Calculated properties

3R-CuGaO2, +1.5% strain along [11-20], no Poisson relaxation
functional: DFT (PBEsol)
remark: doubtful
hole mass (harmonic mean over directions): 1.062 m_e

CO2 in Pnma, at 1 GPa
functional: r2SCAN meta-GGA
hole mass (harmonic mean over directions): 3.758 m_e

monoclinic AlBiO3 in No. 12, biaxial ε_∥ = +1%, (001) plane
functional: r2SCAN meta-GGA
remark: doubtful
hole mass (harmonic mean over directions): 3.080 m_e

OII-HfO2, biaxial ε_∥ = -3%, (001) plane
functional: GLLB-SC
remark: doubtful
hole mass (harmonic mean over directions): 1.062 m_e

tetragonal Na2ZnSnS4 in No. 121
functional: AK13
remark: doubtful
hole mass (harmonic mean over directions): 2.415 m_e

monoclinic Mg2CdI6 in No. 12, P = 2 GPa
functional: r2SCAN+D3(BJ)
remark: doubtful
hole mass (harmonic mean over directions): 0.869 m_e

trigonal H2Ca2O3 in No. 164, under uniaxial strain of -1.6% in the [11-20] direction
functional: GLLB-SC
remark: doubtful
hole mass (harmonic mean over directions): 2.149 m_e

cubic Cs2LiInCl6 in No. 225, cell parameters taken from Cs2LiFeCl6
functional: optPBE-vdW
remark: doubtful
hole mass (harmonic mean over directions): 1.361 m_e

orthorhombic AlAsO4 in No. 20
functional: DFT (PBEsol)
hole mass (harmonic mean over directions): 2.712 m_e
shear modulus (Hill average): 22.39 GPa
Young's modulus (Hill average): 43.33 GPa
Poisson's ratio (Hill average): -0.033
longitudinal speed of sound in a polycrystal: 3.825 km/s

orthorhombic Sr2B2O5 in No. 71
functional: r2SCAN meta-GGA
hole mass (harmonic mean over directions): 1.712 m_e

3C-AlN, under +3% shear between [110] and [001]
functional: r2SCAN meta-GGA
hole mass (harmonic mean over directions): 0.719 m_e
energy relative to the unstrained cell: 5.742 meV/atom
shear stress: 5.957 GPa

CsNaMnH6 in F-43m
functional: WC
remark: doubtful
hole mass (harmonic mean over directions): 1.798 m_e